Compound & System & Method & Remark & Result \\
\hline
Mn(EtCp)2 adsorbed on α-cristobalite SiO2(101) with 4.9 single silanols per nm² & coverage 0.61 per nm², intact & r2SCAN+rVV10 & - & q_ads (Bader, net) 0.07 e; VL shift upon adsorption -0.16 eV; absolute Hirshfeld spin moment of the adsorbate 4.87 μB \\
ZrCl4 on clean Al(111) & undissociated, 0.91 molecules/nm² & r2SCAN+rVV10 & some Bader basins are ill defined & q_ads (Bader, net) -1.01 e \\
CH3CH2C adsorbed on the Ni/Si-terminated NiSi(111) surface & - & rev-vdW-DF2 & - & total net Bader charge summed over the adsorbate atoms -1.60 e; work-function difference between the surface with and without the adsorbate, one adsorbate per 1.16 nm² -0.30 eV; highest harmonic vibrational frequency of the adsorbate 3008 cm⁻¹ \\
atomic O adsorbed on Ir(111) precovered with 11.6 F per nm² & 1.03 nm² cell & rev-vdW-DF2 & - & total net Bader charge summed over the adsorbate atoms -0.69 e; ΔΦ_ads 0.08 eV; highest harmonic vibrational frequency of the adsorbate 528 cm⁻¹ \\